At the DFT-LDA level, Mg3SeTe2 (P3m1) (+0.5% biaxial strain in the (0001) plane) shows a mean atomic volume of 30.8 Å^3/atom.